[LAK on r²SCAN geometries] amorphous InGaZnO₄, Zn atom (bonded to 4 O; 2.82 Å from the defect) at interstitial H (charge +1; as a hydroxyl; nearest metals Ga at 2.4 Å, Zn at 2.4 Å, Zn at 2.5 Å, Zn at 2.8 Å and Ga at 2.9 Å) (remark: such values missed their lab check; a learned potential made the glass): QCC C_Q for Zn-67 = 24.2 MHz